According to optB86b-vdW, LiTaNb2O8 (Cm) (remark: doubtful: it includes the strain energy of another functional's geometry) has an energy of mixing from LiNb3O8 and LiTa3O8 in the Cm structure of 6.865 meV/atom.